the gas-phase insertion ZrF4 + SiH2 → Zr(SiH2F)F3 by transition-state theory with Eckart tunneling on CCSD(T)//ωB97X-D3(BJ) (remark: the same calculation in ωB97M-V missed its lab check on rates; in ωB97M-V at 300 °C it's limited by collisions, so only an upper bound; overstated, as the saddle lies below the reactants; may be far slower at low pressure; its basis overbinds saddles with such heavy atoms, so the barrier is probably too low) → log10(k∞/cm³ molecule⁻¹ s⁻¹) at 100 °C -9.4, log10(k∞/cm³ molecule⁻¹ s⁻¹) at 200 °C -9.3, log10(k∞/cm³ molecule⁻¹ s⁻¹) at 300 °C -9.3, log10(k∞/cm³ molecule⁻¹ s⁻¹) at 400 °C -9.2
gas-phase reaction Si(CH3)2(N(CH3)2)2 + cyclo[CH2SiH2CH2SiH2] → Si(CH3)2(N(CH3)2)(CH2SiH2CH2SiH2N(CH3)2), second reactant: a molecular model of a carbosilane ring of two Si; surface modeled: a low-k organosilicate by transition-state theory with Eckart tunneling on PBE0-D3(BJ)//ωB97X-D3(BJ) (remark: not checked against measurements) → log10(k∞/cm³ molecule⁻¹ s⁻¹) at 100 °C -38.9, log10(k∞/cm³ molecule⁻¹ s⁻¹) at 200 °C -34.3, log10(k∞/cm³ molecule⁻¹ s⁻¹) at 300 °C -31.2, log10(k∞/cm³ molecule⁻¹ s⁻¹) at 400 °C -29.1
gas-phase HI activation by PtCl2(CO)2 through oxidative addition to yield PtHCl2I(CO)2 by transition-state theory with Eckart tunneling on ωB97M-V//ωB97X-D3(BJ) (remark: this method missed its lab check on rates; may be far slower at low pressure) → log10(k∞/cm³ molecule⁻¹ s⁻¹) at 100 °C -29.0, log10(k∞/cm³ molecule⁻¹ s⁻¹) at 200 °C -25.7, log10(k∞/cm³ molecule⁻¹ s⁻¹) at 300 °C -23.5, log10(k∞/cm³ molecule⁻¹ s⁻¹) at 400 °C -21.9
abstraction reaction SiBr4 + CH3 → SiBr3 + CH3Br in the gas phase by transition-state theory with Eckart tunneling on r2SCAN-D4//ωB97X-D3(BJ) → log10(k∞/cm³ molecule⁻¹ s⁻¹) at 100 °C -22.3, log10(k∞/cm³ molecule⁻¹ s⁻¹) at 200 °C -20.3, log10(k∞/cm³ molecule⁻¹ s⁻¹) at 300 °C -19.0, log10(k∞/cm³ molecule⁻¹ s⁻¹) at 400 °C -18.0
gas-phase reaction MoH2Cp2 + SiH3NHSiH3 → MoH(N(SiH3)2)Cp2 + H2, second reactant: a molecular model of an imide bridge; surface modeled: silicon nitride by transition-state theory with Eckart tunneling on PBE0-D3(BJ)//ωB97X-D3(BJ) (remark: not checked against measurements) → log10(k∞/cm³ molecule⁻¹ s⁻¹) at 100 °C -46.7, log10(k∞/cm³ molecule⁻¹ s⁻¹) at 200 °C -40.0, log10(k∞/cm³ molecule⁻¹ s⁻¹) at 300 °C -35.6, log10(k∞/cm³ molecule⁻¹ s⁻¹) at 400 °C -32.4
gas-phase oxidative addition CoCp(CO) + H2 → CoH2Cp(CO) by transition-state theory with Eckart tunneling on PW6B95-D3(BJ)//ωB97X-D3(BJ) (remark: the same calculation in ωB97M-V missed its lab check on rates; needs a change of spin, so may be far slower; overstated, as the saddle lies below the reactants; may be far slower at low pressure; a path in another spin may be far faster) → singlet-channel log₁₀[k∞(100 °C)/(cm³ molecule⁻¹ s⁻¹)] -13.4, singlet-channel log₁₀[k∞(200 °C)/(cm³ molecule⁻¹ s⁻¹)] -13.3, singlet-channel log₁₀[k∞(300 °C)/(cm³ molecule⁻¹ s⁻¹)] -13.3, singlet-channel log₁₀[k∞(400 °C)/(cm³ molecule⁻¹ s⁻¹)] -13.2
gas-phase reaction HCl + Si(NH2)3 → H + SiCl(NH2)3, second reactant: a molecular model of a K centre, which is a threefold Si with an unpaired electron; surface modeled: silicon nitride by transition-state theory with Eckart tunneling on ωB97M-V//ωB97X-D3(BJ) (remark: not checked against measurements) → log10(k∞/cm³ molecule⁻¹ s⁻¹) at 100 °C -18.0, log10(k∞/cm³ molecule⁻¹ s⁻¹) at 200 °C -16.9, log10(k∞/cm³ molecule⁻¹ s⁻¹) at 300 °C -16.2, log10(k∞/cm³ molecule⁻¹ s⁻¹) at 400 °C -15.7
gas-phase reaction RuCp2 + SiCl(OSiH3)3 → RuCpCl + Si(OSiH3)3(cyclo[CHCHCHCHCH]), second reactant: a molecular model of a chloride; surface modeled: silica by transition-state theory with Eckart tunneling on PBE0-D3(BJ)//ωB97X-D3(BJ) (remark: not checked against measurements) → log10(k∞/cm³ molecule⁻¹ s⁻¹) at 100 °C -47.7, log10(k∞/cm³ molecule⁻¹ s⁻¹) at 200 °C -41.1, log10(k∞/cm³ molecule⁻¹ s⁻¹) at 300 °C -36.8, log10(k∞/cm³ molecule⁻¹ s⁻¹) at 400 °C -33.7
the gas-phase silylation Al(CH3CH(CH3)O)(CH3)2 + Si2H6 → Al(CH3CH(CH3)O)(SiH3)(CH3) + SiH3CH3 by transition-state theory with Eckart tunneling on PW6B95-D3(BJ)//ωB97X-D3(BJ) (remark: not checked against measurements) → log10(k∞/cm³ molecule⁻¹ s⁻¹) at 100 °C -34.7, log10(k∞/cm³ molecule⁻¹ s⁻¹) at 200 °C -30.8, log10(k∞/cm³ molecule⁻¹ s⁻¹) at 300 °C -28.2, log10(k∞/cm³ molecule⁻¹ s⁻¹) at 400 °C -26.4
MoOF4 + N2H4 → Mo(NH2NH)(OH)F4 (addition, gas phase) by transition-state theory with Eckart tunneling on PBE0-D3(BJ)//ωB97X-D3(BJ) (remark: not checked against measurements; may be far slower at low pressure) → log10(k∞/cm³ molecule⁻¹ s⁻¹) at 100 °C -21.8, log10(k∞/cm³ molecule⁻¹ s⁻¹) at 200 °C -20.6, log10(k∞/cm³ molecule⁻¹ s⁻¹) at 300 °C -19.6, log10(k∞/cm³ molecule⁻¹ s⁻¹) at 400 °C -18.9
abstraction reaction GeH4 + CH3 → GeH3 + CH4 in the gas phase by transition-state theory with Eckart tunneling on PBE0-D3(BJ)//ωB97X-D3(BJ) → log10(k∞/cm³ molecule⁻¹ s⁻¹) at 100 °C -12.5, log10(k∞/cm³ molecule⁻¹ s⁻¹) at 200 °C -12.1, log10(k∞/cm³ molecule⁻¹ s⁻¹) at 300 °C -11.9, log10(k∞/cm³ molecule⁻¹ s⁻¹) at 400 °C -11.7
abstraction AlCl3(g) + H(g) → AlCl2(g) + HCl(g) by transition-state theory with Eckart tunneling on CCSD(T)//ωB97X-D3(BJ) (remark: this method's rates of abstraction were about tenfold off measurements) → log10(k∞/cm³ molecule⁻¹ s⁻¹) at 100 °C -19.3, log10(k∞/cm³ molecule⁻¹ s⁻¹) at 200 °C -17.4, log10(k∞/cm³ molecule⁻¹ s⁻¹) at 300 °C -16.1, log10(k∞/cm³ molecule⁻¹ s⁻¹) at 400 °C -15.2